DFT results

Na4Al3BS8 (P-4) by r2SCAN+rVV10 -> volume 20.8 Å³ per atom
SnNb2S4 (R-3m) by anisotropic Eliashberg theory in r2SCAN -> superconducting temperature by anisotropic Eliashberg theory in r2SCAN 13.8 K
Bi2Te3 (R-3m) by PBE+D3 -> formation energy -0.23 eV per atom; vs lab value: formation enthalpy -77.4 kJ/mol (298 K)
YRu3B2 (P6/mmm) by DFT (r2SCAN) -> magnetic moment 0.00 μB per atom